Simulation summary

Within r2SCAN ΔSCF on r2SCAN+rVV10 geometries, a surface Ir atom (bonded to 9 Ir, and to O of the adsorbate; 1.2 Å below the adsorbate-free surface's top heavy atom) beside intact adsorbed EtCOOH on Ir(111) surface with a 1/4 ML (2×2) oxygen overlayer in fcc hollow sites (areal coverage of 0.98 per square nanometer) (remark: its lab check passed, but had no case like this; at best metastable, as a reacted form is lower) is found to have an Ir 4f7/2 binding energy (referenced to the Fermi level, calibrated to one measured line) of 60.54 eV, an Ir 4f7/2 chemical shift referenced to the substrate's own Ir 4f7/2 line of -0.27 eV, an initial-state Ir 4f7/2 chemical shift referenced to the substrate signal of -0.31 eV and a final-state (screening) contribution to the Ir 4f7/2 binding energy shift from the substrate line of 0.04 eV.